SnTl2FCl5 (I4mm) by PBEsol -> atomic volume 26 Å^3/atom
AlAgZr (P-6m2) by PBEsol -> atomic volume 18 Å^3/atom